DFT results

- MgBeSi2As4 [I-4, #82]: HSE calculated min. direct gap 1.804 eV, hole effective mass (harmonic mean over directions) 0.265 m_0
- chalcopyrite cadmium silicon arsenide, -1% strain applied along the [001] axis: GGA-PBEsol calculated min. direct gap 0.587 eV [expt.: unstrained CdSiAs2 (chalcopyrite, I-42d): band gap = 1.55 eV]
- In6AlGaP8 [Amm2]: HSE calculated min. direct gap 1.807 eV
- ordered Si0.3Ge0.7 [I-4m2, #119], +2.4% strain applied along the [100] axis: r²SCAN calculated min. direct gap 0.331 eV